## bare W(110), reaction Hf(NMe2)4 → C8H23HfN4* + H* (by C-H scission; Hf(NMe2)4 = tetrakis(dimethylamido)hafnium) at a full inhibitor layer of benzenethiol (bound by PhSH → C6H5* + S* + ½ H2; 2.0 per nm²), less one molecule per cell,, 1.48 nm² cell
r2SCAN+rVV10 results
transition-state C–H distance (reacting atoms): 1.47 Å
transition-state H–W distance (reacting atoms): 1.82 Å
transition-state C–W distance (reacting atoms): 2.44 Å

## clean ruthenium (0001) surface, reaction Hf(NEtMe)4 → C12H31HfN4* + H* (by C-H scission; Hf(NEtMe)4 = tetrakis(ethylmethylamido)hafnium) at a full inhibitor layer of pyridine (bound by pyridine → pyridine*; 2.5 per nm²), 1.57 nm² periodic slab model
r2SCAN+rVV10 results
remark: the inhibitors move aside, over an unknown barrier
transition-state C–H distance (reacting atoms): 1.61 Å
transition-state H–Ru distance (reacting atoms): 1.74 Å
transition-state C–Ru distance (reacting atoms): 3.16 Å

## clean copper (111) surface, reaction RuCp2 → C10H9Ru* + H* (by C-H scission; RuCp2 = bis(cyclopentadienyl)ruthenium) at a full inhibitor layer of 3-hexyne (bound by hexyne → C6H9* + ½ H2; 2.7 per nm²), less one molecule per cell,, 1.48 nm² periodic slab model
r2SCAN+rVV10 results
remark: an unconfirmed saddle; the inhibitors move aside, over an unknown barrier
transition-state C–H distance (reacting atoms): 1.73 Å
transition-state H–Cu distance (reacting atoms): 1.69 Å
transition-state C–Cu distance (reacting atoms): 2.02 Å